Q: What does HSE06 give for a (101)-oriented Co₂RbSe₂ surface (space group I4/mmm, #139) (slab thickness = 11.0 Å) (remark: doubtful)?
A: The electron affinity is 3.55 eV.

Q: What does r²SCAN+D4 give for a (100)-oriented potassium difluoroiodate surface (space group Pca2₁, #29) (slab thickness = 8.3 Å)?
A: The electron affinity is 2.19 eV.

Task: estimate the HISS result for a two-dimensional crystal of WSTe (space group Imm2, #44) (2-layer stack).
Answer: electron affinity 3.68 eV

Task: estimate the optB88-vdW result for a (100)-oriented aluminum oxide surface (space group Cmc2₁, #36) (slab thickness = 14.6 Å).
Answer: electron affinity 6.71 eV
Experiment gives Al2O3 (phase not stated) an electron affinity of 1.92 eV.

Q: What does EV93 give for the (11-20) surface of GeHfO3 (space group R3m) (8.6 Å film)?
A: The electron affinity is 2.52 eV.

Q: What does HSE06 give for the (11-20) surface of InSbTe2 (space group R3m) (8.6 Å film)?
A: The electron affinity is 3.81 eV.

Task: estimate the sX-LDA result for a (110)-oriented Al₂SbBi surface (space group I-42d, #122) (slab thickness = 8.8 Å).
Answer: electron affinity 4.06 eV

Task: estimate the r2SCAN result for a (010) slab of ZnBeSe₂ (≈8-Å-thick layer, film plane {110} in the underlying cubic frame).
Answer: electron affinity 2.78 eV

Q: What does LDA give for a two-dimensional crystal of cadmium bromide?
A: The electron affinity is 4.36 eV.

Q: What does LDA+U give for a (001)-oriented α-silver metavanadate surface (slab thickness = 7.9 Å)?
A: The electron affinity is 5.12 eV.

Q: What does HSE03 give for the (11-20) surface of PbRuTeO6 (space group P312) (5.3 Å film)?
A: The electron affinity is 5.11 eV.

Task: estimate the HSE06+D3(BJ) result for a two-dimensional crystal of Mn₂PbBr₆ (space group C2/m, #12) (1L nanosheet).
Answer: electron affinity 3.23 eV

Q: What does r2SCAN give for a (010)-oriented ZnCd₂S₂Te surface (space group Cm, #8) (slab thickness = 6.2 Å)?
A: The electron affinity is 3.67 eV.

Q: What does r2SCAN give for a (010)-oriented ordered Mg₀.₂Cd₀.₈Se₀.₄Te₀.₆ surface (space group Cm, #8) (slab thickness = 8.9 Å)?
A: The electron affinity is 3.81 eV.

Q: What does HSE12 give for the (010) surface of Cd2ZnSe3 (space group Imm2) (12.6 Å film)?
A: The electron affinity is 3.94 eV.

Q: What does GAM give for a Se_Te center in a sheet of ZrTeHI (1/9 substitution) (remark: doubtful)?
A: The electron affinity is 2.84 eV.